Computed values

formula	system	functional	remark	result
germanium–silver neutral-atom pair in isolation	lowest-lying state found, measured from the free-atom dissociation limit	scalar-relativistic MP2	not checked against measurements	two-body interaction energy at 1.4 Å separation 24.40 eV; two-body interaction energy at 1.5 Å separation 14.60 eV; two-body interaction energy at 1.6 Å separation 8.347 eV; two-body interaction energy at 1.8 Å separation 1.817 eV; two-body interaction energy at 2 Å separation -0.742 eV; two-body interaction energy at 2.2 Å separation -1.615 eV
phosphorus–copper neutral-atom pair in isolation	lowest-lying state found, measured from the free-atom dissociation limit	scalar-relativistic CCSD(T)	not checked against measurements	two-body interaction energy at 0.2 Å separation 8292.5 eV; two-body interaction energy at 0.25 Å separation 5198.5 eV; two-body interaction energy at 0.3 Å separation 3398.0 eV; two-body interaction energy at 0.35 Å separation 2290.6 eV; two-body interaction energy at 0.4 Å separation 1586.4 eV; two-body interaction energy at 0.45 Å separation 1135.3 eV
an isolated pair of neutral K and Zn atoms	lowest electronic state found, relative to the separate atoms	scalar-relativistic ωB97M-V	not checked against measurements	two-body interaction energy at 3 Å separation 0.175 eV; two-body interaction energy at 3.25 Å separation 0.038 eV
manganese–iodine neutral-atom pair in isolation	lowest-lying state found, measured from the free-atom dissociation limit	scalar-relativistic LDA	not checked against measurements	two-body interaction energy at 0.7 Å separation 641.6 eV; two-body interaction energy at 0.8 Å separation 397.6 eV; two-body interaction energy at 0.9 Å separation 254.9 eV; two-body interaction energy at 1 Å separation 164.6 eV; two-body interaction energy at 1.1 Å separation 104.7 eV; two-body interaction energy at 1.2 Å separation 68.24 eV
silicon–antimony neutral-atom pair in isolation	lowest-lying state found, measured from the free-atom dissociation limit	scalar-relativistic r²SCAN	not checked against measurements	two-body interaction energy at 1.3 Å separation 34.25 eV; two-body interaction energy at 1.4 Å separation 22.46 eV; two-body interaction energy at 1.5 Å separation 14.09 eV; two-body interaction energy at 1.6 Å separation 8.163 eV; two-body interaction energy at 1.8 Å separation 1.199 eV; two-body interaction energy at 2 Å separation -1.783 eV
neon–tin neutral-atom pair in isolation	lowest-lying state found, measured from the free-atom dissociation limit	scalar-relativistic r²SCAN	not checked against measurements	two-body interaction energy at 0.5 Å separation 987.5 eV; two-body interaction energy at 0.6 Å separation 558.5 eV; two-body interaction energy at 0.7 Å separation 337.1 eV; two-body interaction energy at 0.8 Å separation 215.2 eV; two-body interaction energy at 0.9 Å separation 140.5 eV; two-body interaction energy at 1 Å separation 88.76 eV
an isolated pair of neutral Ga and As atoms	lowest electronic state found, relative to the separate atoms	scalar-relativistic ωB97M-V	not checked against measurements	two-body interaction energy at 0.6 Å separation 900.3 eV; two-body interaction energy at 0.7 Å separation 529.8 eV; two-body interaction energy at 0.8 Å separation 298.8 eV; two-body interaction energy at 0.9 Å separation 172.5 eV; two-body interaction energy at 1 Å separation 103.6 eV; two-body interaction energy at 1.1 Å separation 64.12 eV
tungsten–bismuth neutral-atom pair in isolation	lowest-lying state found, measured from the free-atom dissociation limit	scalar-relativistic PBE0	not checked against measurements	two-body interaction energy at 1 Å separation 359.3 eV; two-body interaction energy at 1.1 Å separation 231.8 eV
an isolated pair of neutral Sc and Se atoms	lowest electronic state found, relative to the separate atoms	scalar-relativistic LDA	not checked against measurements	two-body interaction energy at 0.6 Å separation 697.0 eV; two-body interaction energy at 0.7 Å separation 425.0 eV; two-body interaction energy at 0.8 Å separation 271.5 eV; two-body interaction energy at 0.9 Å separation 175.3 eV; two-body interaction energy at 1 Å separation 112.2 eV; two-body interaction energy at 1.1 Å separation 71.54 eV
strontium–thallium neutral-atom pair in isolation	lowest-lying state found, measured from the free-atom dissociation limit	scalar-relativistic MP2	not checked against measurements	two-body interaction energy at 0.45 Å separation 5063.9 eV; two-body interaction energy at 0.5 Å separation 3606.7 eV; two-body interaction energy at 0.6 Å separation 1970.8 eV; two-body interaction energy at 0.7 Å separation 1160.7 eV; two-body interaction energy at 0.8 Å separation 705.0 eV; two-body interaction energy at 0.9 Å separation 435.2 eV
rubidium–tellurium neutral-atom pair in isolation	lowest-lying state found, measured from the free-atom dissociation limit	scalar-relativistic MP2	not checked against measurements	two-body interaction energy at 1.5 Å separation 38.72 eV; two-body interaction energy at 1.6 Å separation 27.04 eV; two-body interaction energy at 1.8 Å separation 13.37 eV; two-body interaction energy at 2 Å separation 6.227 eV; two-body interaction energy at 2.2 Å separation 2.269 eV; two-body interaction energy at 2.4 Å separation 0.090 eV
krypton–iodine neutral-atom pair in isolation	lowest-lying state found, measured from the free-atom dissociation limit	scalar-relativistic ωB97M-V	not checked against measurements	two-body interaction energy at 3.5 Å separation -0.025 eV
isolated Te⁰–Te⁰ atom pair	lowest-lying state found, measured from the free-atom dissociation limit	scalar-relativistic PBE0	not checked against measurements	two-body interaction energy at 0.35 Å separation 9771.2 eV; two-body interaction energy at 0.4 Å separation 6855.9 eV; two-body interaction energy at 0.45 Å separation 4957.5 eV; two-body interaction energy at 0.5 Å separation 3668.2 eV; two-body interaction energy at 0.6 Å separation 2067.2 eV; two-body interaction energy at 0.7 Å separation 1223.7 eV
an isolated pair of neutral P and Pt atoms	lowest electronic state found, relative to the separate atoms	scalar-relativistic ωB97M-V	not checked against measurements; lacks spin-orbit coupling, which matters here	two-body interaction energy at 1.6 Å separation 1.932 eV; two-body interaction energy at 1.8 Å separation -2.601 eV; two-body interaction energy at 2 Å separation -3.652 eV
copper–tin neutral-atom pair in isolation	lowest-lying state found, measured from the free-atom dissociation limit	scalar-relativistic MP2	not checked against measurements	two-body interaction energy at 1.4 Å separation 23.69 eV; two-body interaction energy at 1.5 Å separation 14.45 eV; two-body interaction energy at 1.6 Å separation 8.537 eV; two-body interaction energy at 1.8 Å separation 1.943 eV; two-body interaction energy at 2 Å separation -0.762 eV; two-body interaction energy at 2.2 Å separation -1.730 eV
hydrogen–carbon neutral-atom pair in isolation	lowest-lying state found, measured from the free-atom dissociation limit	scalar-relativistic MP2	not checked against measurements	two-body interaction energy at 0.25 Å separation 129.0 eV; two-body interaction energy at 0.3 Å separation 89.81 eV; two-body interaction energy at 0.35 Å separation 63.28 eV; two-body interaction energy at 0.4 Å separation 44.68 eV; two-body interaction energy at 0.45 Å separation 31.37 eV; two-body interaction energy at 0.5 Å separation 21.74 eV
strontium–molybdenum neutral-atom pair in isolation	lowest-lying state found, measured from the free-atom dissociation limit	scalar-relativistic ωB97M-V	not checked against measurements	two-body interaction energy at 0.3 Å separation 9804.9 eV; two-body interaction energy at 0.4 Å separation 4657.0 eV; two-body interaction energy at 0.45 Å separation 3336.2 eV; two-body interaction energy at 0.5 Å separation 2380.2 eV; two-body interaction energy at 0.6 Å separation 1310.0 eV; two-body interaction energy at 0.7 Å separation 786.4 eV
carbon–chlorine neutral-atom pair in isolation	lowest-lying state found, measured from the free-atom dissociation limit	scalar-relativistic Hartree-Fock	not checked against measurements	two-body interaction energy at 0.35 Å separation 738.6 eV; two-body interaction energy at 0.4 Å separation 527.4 eV; two-body interaction energy at 0.45 Å separation 388.8 eV; two-body interaction energy at 0.5 Å separation 295.6 eV; two-body interaction energy at 0.6 Å separation 183.3 eV; two-body interaction energy at 0.7 Å separation 116.9 eV
selenium–yttrium neutral-atom pair in isolation	lowest-lying state found, measured from the free-atom dissociation limit	scalar-relativistic PBE0	not checked against measurements	two-body interaction energy at 1.3 Å separation 49.95 eV; two-body interaction energy at 1.4 Å separation 33.18 eV; two-body interaction energy at 1.5 Å separation 21.36 eV; two-body interaction energy at 1.6 Å separation 12.77 eV; two-body interaction energy at 1.8 Å separation 2.407 eV; two-body interaction energy at 2 Å separation -2.466 eV
lithium–gallium neutral-atom pair in isolation	lowest-lying state found, measured from the free-atom dissociation limit	scalar-relativistic CCSD(T)	not checked against measurements	two-body interaction energy at 2.2 Å separation -0.434 eV
calcium–zirconium neutral-atom pair in isolation	lowest-lying state found, measured from the free-atom dissociation limit	scalar-relativistic LDA	not checked against measurements	two-body interaction energy at 2 Å separation 0.293 eV; two-body interaction energy at 2.2 Å separation -0.598 eV; two-body interaction energy at 2.4 Å separation -1.159 eV; two-body interaction energy at 2.6 Å separation -1.397 eV
chromium–indium neutral-atom pair in isolation	lowest-lying state found, measured from the free-atom dissociation limit	scalar-relativistic ωB97M-V	not checked against measurements	two-body interaction energy at 2 Å separation 2.330 eV; two-body interaction energy at 2.2 Å separation 0.312 eV; two-body interaction energy at 2.4 Å separation -0.642 eV; two-body interaction energy at 2.6 Å separation -1.039 eV
an isolated pair of neutral He and S atoms	lowest electronic state found, relative to the separate atoms	scalar-relativistic ωB97M-V	not checked against measurements	two-body interaction energy at 0.25 Å separation 536.5 eV; two-body interaction energy at 0.3 Å separation 383.0 eV; two-body interaction energy at 0.35 Å separation 281.2 eV; two-body interaction energy at 0.4 Å separation 208.2 eV; two-body interaction energy at 0.45 Å separation 154.4 eV; two-body interaction energy at 0.5 Å separation 114.7 eV
gallium–germanium neutral-atom pair in isolation	lowest-lying state found, measured from the free-atom dissociation limit	scalar-relativistic ωB97M-V	not checked against measurements	two-body interaction energy at 0.6 Å separation 867.3 eV; two-body interaction energy at 0.7 Å separation 507.2 eV; two-body interaction energy at 0.8 Å separation 297.5 eV; two-body interaction energy at 0.9 Å separation 172.2 eV; two-body interaction energy at 1 Å separation 103.2 eV; two-body interaction energy at 1.1 Å separation 63.74 eV
yttrium–cadmium neutral-atom pair in isolation	lowest-lying state found, measured from the free-atom dissociation limit	scalar-relativistic PBE0	not checked against measurements	two-body interaction energy at 2.2 Å separation 2.493 eV; two-body interaction energy at 2.4 Å separation 1.123 eV; two-body interaction energy at 2.6 Å separation 0.475 eV; two-body interaction energy at 2.8 Å separation 0.059 eV; two-body interaction energy at 3 Å separation -0.142 eV
sodium–iron neutral-atom pair in isolation	lowest-lying state found, measured from the free-atom dissociation limit	scalar-relativistic r²SCAN	not checked against measurements	two-body interaction energy at 1 Å separation 51.65 eV; two-body interaction energy at 1.1 Å separation 32.62 eV; two-body interaction energy at 1.2 Å separation 20.80 eV; two-body interaction energy at 1.3 Å separation 13.69 eV; two-body interaction energy at 1.4 Å separation 8.981 eV; two-body interaction energy at 1.5 Å separation 5.841 eV
carbon–tantalum neutral-atom pair in isolation	lowest-lying state found, measured from the free-atom dissociation limit	scalar-relativistic MP2	not checked against measurements; lacks spin-orbit coupling, which matters here	two-body interaction energy at 0.8 Å separation 119.7 eV; two-body interaction energy at 0.9 Å separation 68.58 eV; two-body interaction energy at 1 Å separation 38.40 eV; two-body interaction energy at 1.1 Å separation 20.13 eV; two-body interaction energy at 1.2 Å separation 8.807 eV; two-body interaction energy at 1.3 Å separation 1.944 eV
nitrogen–rhodium neutral-atom pair in isolation	lowest-lying state found, measured from the free-atom dissociation limit	scalar-relativistic MP2	not checked against measurements	two-body interaction energy at 1 Å separation 28.30 eV; two-body interaction energy at 1.1 Å separation 13.04 eV; two-body interaction energy at 1.2 Å separation 4.068 eV
nickel–bismuth neutral-atom pair in isolation	lowest-lying state found, measured from the free-atom dissociation limit	scalar-relativistic ωB97M-V	not checked against measurements; lacks spin-orbit coupling, which matters here	two-body interaction energy at 1.6 Å separation 12.12 eV; two-body interaction energy at 1.8 Å separation 3.769 eV; two-body interaction energy at 2 Å separation 0.117 eV; two-body interaction energy at 2.2 Å separation -1.337 eV
an isolated pair of neutral Al and In atoms	lowest electronic state found, relative to the separate atoms	scalar-relativistic PBE0	not checked against measurements	two-body interaction energy at 1.8 Å separation 3.788 eV; two-body interaction energy at 2 Å separation 0.888 eV; two-body interaction energy at 2.2 Å separation -0.526 eV; two-body interaction energy at 2.4 Å separation -1.122 eV
isolated N⁰–N⁰ atom pair	lowest-lying state found, measured from the free-atom dissociation limit	scalar-relativistic ωB97M-V	not checked against measurements	two-body interaction energy at 0.6 Å separation 63.17 eV; two-body interaction energy at 0.7 Å separation 23.80 eV; two-body interaction energy at 0.8 Å separation 3.926 eV; two-body interaction energy at 0.9 Å separation -5.459 eV; two-body interaction energy at 1 Å separation -9.212 eV
an isolated pair of neutral Ca and Hg atoms	lowest electronic state found, relative to the separate atoms	scalar-relativistic Hartree-Fock	not checked against measurements	two-body interaction energy at 1.3 Å separation 54.84 eV; two-body interaction energy at 1.4 Å separation 38.75 eV; two-body interaction energy at 1.5 Å separation 27.93 eV; two-body interaction energy at 1.6 Å separation 20.35 eV; two-body interaction energy at 1.8 Å separation 11.11 eV; two-body interaction energy at 2 Å separation 6.281 eV